Calculated properties

formula & symmetry & system & functional & remark & result \\
\hline
am-InGaZnO$_{4}$ & - & O atom (bonded to 2 Ga and 1 Zn; 3.20 Å from the defect) at an O vacancy (charge 0; the missing O was bonded to 1 Ga and 2 Zn; nearest metals Zn at 1.8 Å, Zn at 2.4 Å, Ga at 3.5 Å, Zn at 3.6 Å and Zn at 3.6 Å) & HSE06 on r2SCAN geometries & such values missed their lab check; a learned potential made the glass; it may ionize in a larger cell; includes a lasting rearrangement of the glass & electric quadrupole coupling constant C_Q of the O-17 nucleus 4.66 MHz \\
AuCu3-type ScIn3 & Pm-3m & r2SCAN structure & r2SCAN + Boltzmann transport with a constant mean free path & not checked against measurements & transverse ordinary magnetoresistance Δρ/ρ$_{0}$ (three-axis mean, B × mean free path = 100 T·nm) 1.6 %; transverse ordinary magnetoresistance Δρ/ρ$_{0}$ (three-axis mean, B × mean free path = 1000 T·nm) 37 %; longitudinal orbital MR ratio [ρ(B) − ρ(0)]/ρ(0) at Bℓ = 100 T nm, three-axis mean 1.2 %; longitudinal orbital MR ratio [ρ(B) − ρ(0)]/ρ(0) at Bℓ = 1000 T nm, three-axis mean 22 % \\
NHN* → N$_{2}$* + H* on Mo(321) & - & - & rev-vdW-DF2 & not checked against measurements & ΔE$_{rxn}$ (species adsorbed separately) -0.95 eV \\
the gas-phase ion-pair formation e⁻ + WCp → W⁺ + Cp⁻ + e⁻ & - & - & PBE0-D3(BJ)//ωB97X-D3(BJ) & not checked against measurements; a ground state's spin is unsure; a structure keeps a stray imaginary mode & thermodynamic threshold (T = 0 K) 9.40 eV \\
Si(100)-(2×1), with one H on each dimer atom & - & etch step (*Si)SiCl3 + Cl(g) → *Si• + SiCl4(g) (Cl• breaking the last Si-Si back bond; once the site has reacted with 2 HCl), 1.18 nm² cell & RPBE//r2SCAN+rVV10 & r2SCAN+rVV10 missed its lab check on barriers; a barrierless path may exist; its electronic state is in doubt; semilocal DFT tends to lower or remove radicals' barriers; the saddle covers only a later part of the step; without the halogen atom's spin-orbit coupling & transition-state energy vs. reactants at infinite separation -0.65 eV \\
gas-phase dissociative ionization e⁻ + MeCHO → CH3CO⁺ + H + 2 e⁻ & - & parent molecule: acetaldehyde & CCSD(T)//ωB97X-D3(BJ) & - & thermodynamic threshold (T = 0 K) 10.71 eV \\
dehydrated amorphous SiO$_{2}$ with strained, exposed Si sites and 1.4 free OH/nm² & - & C atom (in C4H10O3P; bonded to 2 H and 2 C; C-C 1.52 to 1.53 Å) of reacted BuPO3H2 (split into C4H10O3P (on Si) and H (on O)), at a coverage of 0.69/nm² & r2SCAN ΔSCF on r2SCAN+rVV10 geometries & not checked against measurements; one small patch, and a learned potential made the glass; the surface is metastable, as it has a lower form; other products may be lower & core-level C 1s binding-energy shift (relative to C bonded to 2 H and 2 C in gaseous BuPO3H2, 1.52 and 1.53 Å from its heavy neighbours) 0.10 eV; initial-state part of the C 1s shift (relative to C bonded to 2 H and 2 C in gaseous BuPO3H2, 1.52 and 1.53 Å from its heavy neighbours) 0.74 eV; final-state (screening) part of the C 1s shift (relative to C bonded to 2 H and 2 C in gaseous BuPO3H2, 1.52 and 1.53 Å from its heavy neighbours) -0.64 eV \\
gallium zinc oxide (amorphous, 1 Ga per 2 Zn) & - & Zn atom (with a share of the trapped electrons; neighbours O at 1.97, 2.02 and 2.18 Å; nearest metal Zn at 2.45 Å; 1.6 Å from the defect) at an O vacancy holding one H (charge -1; as H on metal; the missing O was bonded to 1 Ga and 3 Zn; nearest metals Zn at 1.5 Å, Zn at 1.6 Å, Zn at 1.8 Å, Zn at 2.0 Å and Zn at 3.3 Å) & r²SCAN & such values missed their lab check; a learned potential made the glass; metals trap two of the electrons, and in HSE06 such forms are almost never as stable as charge +1 & C_Q (e²qQ/h) of ⁶⁷Zn -20.9 MHz; EFG asymmetry parameter η 0.78 \\